Calculated properties

At the r²SCAN level, the Cl–vacancy complex in Hf (P63/mmc) (vacancies in equilibrium, under 1 bar each of HCl and H2, if no compound forms) (remark: not checked against measurements) shows a log10 of the solubility in Cl atoms per host atom (100 °C) of -26.2, a log10 of the solubility in Cl atoms per host atom (400 °C) of -16.4 and a log10 of the solubility in Cl atoms per host atom (800 °C) of -11.7.
At the r²SCAN level, a Cl_i center in VN (P-6m2) (Cl takes a site of N and pushes that atom out, under 1 bar of Cl2, if no compound forms) (remark: not checked against measurements; the lowest interstitial has a host atom off its site, which may take a high barrier to reach; in the undisturbed crystal it would dissolve less, bind to vacancies much more strongly and perhaps move faster; the small cell strains the interstitial, raising its energy) shows a log10 of the solubility in Cl atoms per host atom (100 °C) of -121.4, a log10 of the solubility in Cl atoms per host atom (400 °C) of -69.4 and a log10 of the solubility in Cl atoms per host atom (800 °C) of -45.3.
According to RPBE on rescaled r²SCAN geometries, a Cl_i center in AlTa2C (P63/mmc) (under 1 bar of Cl2, if no compound forms) (remark: not checked against measurements) has a log10 of the solubility in Cl atoms per host atom (100 °C) of -40.0, a log10 of the solubility in Cl atoms per host atom (400 °C) of -24.5 and a log10 of the solubility in Cl atoms per host atom (800 °C) of -17.3.
According to RPBE on rescaled r²SCAN geometries, a Cl_i center in HfN (Fm-3m) (Cl takes a site of N and pushes that atom out, under 1 bar of Cl2, if no compound forms) (remark: not checked against measurements; the small cell strains the interstitial, raising its energy) has a log10 of the solubility in Cl atoms per host atom (100 °C) of -105.2, a log10 of the solubility in Cl atoms per host atom (400 °C) of -60.3 and a log10 of the solubility in Cl atoms per host atom (800 °C) of -39.4.
At the PBEsol on rescaled r²SCAN geometries level, interstitial Cl in V (Im-3m) (under 1 bar each of HCl and H2, if no compound forms) (remark: not checked against measurements; run without spin, though r2SCAN would give the crystal moments) shows a log10 of the solubility in Cl atoms per host atom (100 °C) of -27.5, a log10 of the solubility in Cl atoms per host atom (400 °C) of -17.5 and a log10 of the solubility in Cl atoms per host atom (800 °C) of -12.8.
At the r²SCAN level, a Cl_i center in TiRu (Pm-3m) (under 1 bar each of HCl and H2, if no compound forms) (remark: not checked against measurements) shows a log10 of the solubility in Cl atoms per host atom (100 °C) of -87.2, a log10 of the solubility in Cl atoms per host atom (400 °C) of -50.7 and a log10 of the solubility in Cl atoms per host atom (800 °C) of -33.7.